Calculated properties

Formula & Symmetry & Functional & Result & experimental value \\
\hline
Ni3Fe2GeO8 & R-3m, no. 166 & r2SCAN+U & density 5.68 g/cm³; energy relative to competing phases 15 meV atom⁻¹ & - \\
Ba2ZnZrS5 & P-1, no. 2 & r2SCAN & density 4.30 g/cm³; energy relative to competing phases 53 meV atom⁻¹; atomization energy per atom 4.79 eV/atom & - \\
Co2IrO4 & Pbca, no. 61 & r2SCAN+U & density 7.95 g/cm³; energy relative to competing phases 117 meV atom⁻¹ & - \\
SrAlO2F & C2221, no. 20 & r2SCAN & density 3.92 g/cm³; atomization energy per atom 5.89 eV/atom & - \\
La2CuO4 & P21/c, no. 14 & r2SCAN+U & density 6.56 g/cm³ & La2CuO4 (Cmce): density 7.03 g/cm³ (single crystal, annealed in N2) \\
MnO3 & Pm-3m, no. 221 & r2SCAN & density 3.76 g/cm³; energy relative to competing phases 722 meV atom⁻¹; atomization energy per atom 3.71 eV/atom; Fermi-level density of states 1.28 per eV per atom & - \\
MnFeSnSe3 & P21/m, no. 11 & r2SCAN+rVV10 & density 5.76 g/cm³; energy relative to competing phases 71 meV atom⁻¹; atomization energy per atom 3.85 eV/atom; Fermi-level density of states 0.10 per eV per atom & - \\
Lu3CuO5 & P21/c & r2SCAN & density 8.66 g/cm³; atomization energy per atom 6.71 eV/atom & - \\
GaV2O4 & I41/amd, no. 141 & r2SCAN+U & density 5.32 g/cm³; energy relative to competing phases -45 meV atom⁻¹ & - \\
CuTaWO7 & P-1, no. 2 & r2SCAN+rVV10 & density 8.16 g/cm³; energy relative to competing phases 61 meV atom⁻¹; atomization energy per atom 6.22 eV/atom & - \\
Fe6CoPt & Pm-3, no. 200 & r2SCAN & density 9.83 g/cm³; energy relative to competing phases 75 meV atom⁻¹; atomization energy per atom 4.90 eV/atom; Fermi-level density of states 0.33 per eV per atom & - \\
Ca3Mn4Bi4Te & R-3m, no. 166 & r2SCAN+rVV10 & density 6.35 g/cm³; energy relative to competing phases 10 meV atom⁻¹; atomization energy per atom 3.42 eV/atom & - \\